First-principles data

| Formula | Space group | Case | Method | Remark | Result | experimental value |
|---|---|---|---|---|---|---|
| HfSnO4 | Cmmm | - | r²SCAN | - | shear modulus μ 104 GPa; E 268 GPa | - |
| Sc5Pd4Si6 | Immm | (013) slab | r2SCAN+rVV10 | - | surface formation energy 1.90 J/m² | - |
| A15 Nb3Si | Pm-3n | (111) slab | r²SCAN | - | electron work function 3.75 eV | - |
| anti-CdI2-type Ti2O | P-3m1 | - | rev-vdW-DF2 | - | net spin moment 0.00 μB per atom | - |
| Sr3Al3N5 | P-1 | - | G0W0 with spin-orbit coupling | - | calculated bandgap 3.74 eV | - |
| Sr2Fe3O8 | P-1 | - | r²SCAN | - | atomic volume 12.7 Å^3/atom | - |
| Ca2PrRh | Cmcm | - | r²SCAN | 4f levels left out | calculated bandgap 0.00 eV | - |
| VMo4Si3 | I4/mcm | (411) slab | r²SCAN | - | surface formation energy 2.65 J/m² | - |
| half-Heusler magnesium silver antimonide | - | - | r²SCAN | - | formation enthalpy -0.27 eV/atom | - |
| Cs8KAu4 | I4/m | - | r²SCAN | - | atomic volume 68.1 Å^3/atom | - |
| TiNb2C3 | C2/m | gap: HSE06 | r2SCAN, with independent particles | - | film thickness required to reach an optical density of 3 at 193 nm 42 nm; refractive index n of the film at 193 nm 2.07; film extinction coefficient at 193 nm 2.48 | - |
| A-site-ordered perovskite SrCu3Sn4O12 | - | - | r2SCAN+U | - | min. optical phonon freq. 117 cm-1 | - |
| ScHf2Sn | Cmcm | - | r2SCAN, from the Fermi surface | - | mean plasma energy ħω_p 2.06 eV | - |
| Bi2GeO5 | Cmc21 | - | DD-r2SCANH with spin-orbit coupling | - | bandgap difference (lowest direct − fundamental, DD-r2SCANH) 0.19 eV | - |
| Sr2MgWO6 | I4/m | gap: own, wavelength: 532, thickness: 500 | r2SCAN with independent particles and HSE06's gap, at long wavelengths | - | long-wavelength refractive index (IPA) 2.03; Δn(ω→0) in the IPA 0.007 | - |
| MnRh4In3 | Im-3m | - | r²SCAN | - | compression modulus 172 GPa | - |
| AgFeV2O7 | P-1 | - | r2SCAN+U | - | phonon mean free path at 50% cumulative lattice thermal conductivity at 300 K (BTE, r2SCAN+U) 2.1 nm; relative weight of four-phonon processes in the scattering of heat-conducting phonons at 300 K (r2SCAN+U Boltzmann transport) 24.9 % | - |
| LaRhGa2 | Cmmm | - | r²SCAN | - | atomic volume 20.8 Å^3/atom | - |
| alpha-bismuth telluride | - | temperature: 300 | r2SCAN+D4 | - | lattice thermal conductivity along the most conductive direction at 300 K (BTE, r2SCAN) 2.20 W/m·K; isotopically pure average lattice thermal conductivity at 300 K (r2SCAN, BTE) 1.71 W/m·K; four-phonon contribution to the total scattering rate of heat-carrying phonons at 300 K (BTE, r2SCAN) 9.0 %; phonon mean free path at 50% cumulative lattice thermal conductivity at 300 K (BTE, r2SCAN) 29.9 nm; a-axis lattice thermal conductivity at 300 K (r2SCAN, phonon BTE) 2.20 W/m·K; κ_lat,b (300 K, BTE, r2SCAN) 2.20 W/m·K | thermal conductivity 1.5 W/(m K) (in the basal plane, 300 K, lattice part) |
| Ag2Ga2Te3S | C2 | - | strained cells' levels (r2SCAN, without spin-orbit coupling) | - | DP constant for holes 1.9 eV | - |
| inverse Heusler Fe2RhGe | - | - | PBEsol | - | average transport spin polarization P (phonon scattering only) 58 %; maximum spin polarization of the phonon-limited current over all directions 58 %; magnitude of the mean spin polarization P of the phonon-limited conductivity 58 %; phonon-limited electrical resistivity at 300 K in the lowest-resistivity direction 18.54 μΩ cm | - |
| CuSnON | Pmc21 | - | HSE06 | - | atomic volume 16.6 Å^3/atom | - |
| RbPSe3 | P3121 | - | r2SCAN's bands fitted to HSE06's (with spin-orbit coupling) | - | E_g of the adopted band structure in HSE06 with spin-orbit interaction 1.90 eV | - |
| Zr4SiC3 | P63/mmc | compare: mixture | RPBE against the same mixture relaxed again | - | E_RPBE(compound) − E_RPBE(competing-phase mixture) 38 meV/atom | - |